initially bare Pd(111), after adsorbing 22.9 H per nm², reaction 1/2 H2(g) → H(surface), 0.79 nm² cell by rev-vdW-DF2//r2SCAN+rVV10 (remark: r2SCAN+rVV10 missed its lab check; its electronic state is in doubt; r2SCAN+rVV10's magnetism here may be an artefact) → mean energy of reaction for building up this coverage from zero -0.34 eV, coverage-averaged reaction energy, 15.3 nm⁻² → this coverage -0.07 eV
the reaction Ir(EtCp)(chd)(g) + 69/4 O2(g) → Ir(s) + 13 CO2(g) + 17/2 H2O(g), chd: 1,3-cyclohexadiene by r2SCAN+rVV10//rev-vdW-DF2 (remark: this method missed its lab check, putting depositions too far uphill) → reaction energy (electronic) -71.38 eV, Gibbs free energy change at 200 °C for gaseous reactants and products each at 1 bar -72.95 eV, Gibbs free energy change at 300 °C for gaseous reactants and products each at 1 bar -73.36 eV, Gibbs free energy change at 400 °C for gaseous reactants and products each at 1 bar -73.79 eV
CH$_3$CH* decomposition to CH$_3$* + CH* on an Si-terminated IrSi(011) slab with axes labelled so that b < a < c by RPBE//rev-vdW-DF2 → transition-state energy relative to the adsorbed reactant 1.91 eV
gas-phase DEA channel Mg(SH)$_2$ + e⁻ → Mg(SH)⁻ + SH by B2GP-PLYP-D3(BJ)//ωB97X-D3(BJ) (remark: not checked against measurements) → thermodynamic threshold (T = 0 K) 2.14 eV
hydrogen-terminated Ge(001)-2×1 surface, neutral Sb atom on Ge's site, surface supercell of 1.28 nm² by RPBE//r2SCAN+rVV10 (remark: r2SCAN+rVV10 missed its lab check) → layer-9-to-top-layer segregation energy, negative values favour segregation 0.11 eV, E$_{seg}$(9→2), negative = favourable -0.13 eV, segregation energy from the ninth to the third atomic layer (between the dimer rows), negative if favourable -0.11 eV, energy change on moving the atom from the ninth to the third layer, beneath a dimer row -0.10 eV, E$_{seg}$, 9th → 4th layer, between dimer rows (negative if favorable) -0.14 eV, energy of the atom in the fourth layer under a dimer row relative to the ninth layer -0.02 eV
the gas-phase reaction AlH2Ph → AlH2 + Ph by a collision-limit estimate on ωB97M(2)//PBE0-D3(BJ) (remark: not checked against measurements) → log10 of the upper limit to the high-pressure-limit rate constant (s⁻¹) at 200 °C -25.5, log10 of the upper limit to the high-pressure-limit rate constant (s⁻¹) at 300 °C -17.8, log10 of the upper limit to the high-pressure-limit rate constant (s⁻¹) at 400 °C -12.5
clean p(2×2)-reconstructed Ge(100) surface with asymmetric dimers, B2H6 adsorbed, supercell area of 1.28 nm² by r2SCAN+rVV10 → shortest H–Ge distance between the molecule and the surface (H in the molecule, Ge in the surface) 2.10 Å
loss of one H atom from adsorbed CH$_2$CHC to the surface, forming CHCHC* and H*, on Al-terminated CuAl$_2$(001) (θ phase) by rev-vdW-DF2 → d(C–H) at the transition state for the bond being cleaved 1.69 Å, ν$_{imag}$ of the transition state (magnitude, slab frozen) 928 cm^-1, Bader charge on the adsorbate in the transition state (net) -2.83 e, zero-point energy correction to the forward activation energy -0.19 eV